Computed values

At the r²SCAN+rVV10 level, Gd4O5 (space group I4cm) shows a ΔH_f of -3.46 eV per atom.